Calculated properties

At the RPBE//rev-vdW-DF2 level, the reaction C2H2* → 2 CH* on Mo/N-terminated β-Mo2N(001) (remark: not checked against measurements) shows a reaction energy (each species adsorbed separately) of -1.07 eV.

According to optB88-vdW//rev-vdW-DF2, decomposition of adsorbed Al(CH3)ClF to adsorbed AlClF and adsorbed CH3 on Al/Rh-terminated RhAl(110) (remark: this method puts whole depositions too far uphill) has a reaction energy (each species adsorbed separately) of 0.18 eV.